Computed values

compound & space group & case & theory & remark & result \\
\hline
cubic Y3Ni11 & Fm-3m & (100)-oriented surface & r²SCAN & - & surface energy σ 1.6 J/m2 \\
trigonal Li5Ta6Se12 & P-31m & - & r²SCAN & - & shear modulus μ 48 GPa; Young's modulus 116 GPa \\
monoclinic In7Ga8Al16IrO48 & P2 & - & HSE06 & - & cell volume per atom 12 Å³ per atom \\
rhombohedral In4TiO8 & R3 & - & HSE06 & - & calculated band-gap energy 3.4 eV \\
Ge3MoTe3O2F16 & C2 & - & r2SCAN+D4 & - & cell volume per atom 15 Å³ per atom \\
hexagonal Mn3N & P6_322 & (11-21)-oriented surface & r²SCAN & on (11−21), with the saddle 0.22 eV below the gas & r2SCAN activation energy for N2 dissociation from the gas phase 0.00 eV \\
rhombohedral AuScO2 & R-3m & - & G0W0 with spin-orbit coupling & - & calculated band-gap energy 3.1 eV \\
KSc2Hf2N5 & R-3m & - & r²SCAN & - & surface energy weighted by Wulff facet area fractions 1.12 J/m2; fractional area of the dominant set of symmetry-equivalent faces on the Wulff polyhedron 70 %; ECS flatness 1.67; crystal elongation from the Wulff construction 1; Wulff shape sphericity Ψ 0.81; energy of formation of a 5 nm nanocrystal -1.708 eV atom⁻¹ \\
orthorhombic TiOsCl6 & Fdd2 & - & r2SCAN+U & - & formation energy per atom -1.2 eV atom⁻¹ \\
monoclinic Li2Mg3ZrO6 & C2/m & - & an optimally tuned hybrid (PBE-based) & - & optimally tuned short-range exact-exchange fraction 30.5 %; WF spread Ω for the orbital used to tune the hybrid 0.97 Å² \\
orthorhombic ScNiB2 & Cmcm & (010)-oriented surface, spin-unpolarized & r²SCAN & - & surface energy σ 2.6 J/m2 \\
tetragonal Cu3Be2Ga3Te8 & P-4 & - & r2SCAN+rVV10 & - & shear modulus μ 31 GPa; Young's modulus 79 GPa \\
hexagonal HfCu2 & P6/mmm & - & r²SCAN & - & ρ 11.48 g/cm^3; decomposition energy (negative if stable) 41 meV per atom; E_coh per atom 4.88 eV atom⁻¹; Fermi-level density of states 0.41 per eV per atom \\
tetragonal lead monoxide & P4/nmm & (001)-oriented surface & r²SCAN & - & IP 4.4 eV \\
monoclinic SnGeP4N8 & Pc & - & HSE06 & - & calculated band-gap energy 3.7 eV \\
Li3Sb4O12 & P-1 & - & r2SCAN+rVV10 & the magnetic order is undecided & highest magnetic moment on any atom 0.41 Bohr magnetons; Js 0.05 T; E(lowest non-FM order) − E(FM) 0.0 meV per magnetic atom \\